First-principles data

Task: estimate the r2SCAN result for Sr2Pt3 in Immm.
Answer: reflectance dip wavelength 510 nm and reflectivity at the dip 39 %